Calculated properties

HSE06-D3(BJ) on r2SCAN+rVV10 geometries gives one Cl atom on free-standing bicrystalline graphene with a 21.8° misorientation (pentagon-heptagon tilt boundary) (remark: barely checked against measurements; a lower site may be missing) an E_ads at the preferred site (vs. isolated atom, > 0 if bound) of 0.81 eV, an E(adsorbed) − E(sheet) − ½E(Cl2), deepest site of 0.51 eV and a change in adsorption energy from the pristine sheet to the deepest site, negative if more strongly bound of -0.13 eV.
HSE06 gives oxygen vacancy in amorphous indium–silicon oxide (In:Si atomic ratio 5:1) (averaged over 7 O sites, each coordinated by 4 In) (remark: a learned potential made the glass; not checked against measurements) a minimum single-hop barrier for vacancy migration, q = +2 of 0.57 eV.
rev-vdW-DF2//r2SCAN+rVV10 gives the reaction F(g) → F(surface) on F-adsorbed Ag(111) (θ = 4.6 F/nm², initially adsorbate-free surface) (surface area of 0.86 nm² per cell) (remark: r2SCAN+rVV10 missed its lab check) an avg. reaction energy, zero to current coverage of -3.69 eV.
LAK on r2SCAN geometries gives an O atom (bonded to 3 Ga and 1 Zn; to 3 Ga without the defect; 2.32 Å from the defect) at an O vacancy (charge +2; the missing O was bonded to 2 Ga and 1 Zn; nearest metals Ga at 1.8 Å, Zn at 2.4 Å, Ga at 2.5 Å, Ga at 3.2 Å and Ga at 3.5 Å) in a-Ga-Zn-O (cation ratio Ga:Zn = 5:1) (remark: such values missed their lab check; a learned potential made the glass) a ¹⁷O quadrupole coupling C_Q (eQV_zz/h) of 3.36 MHz.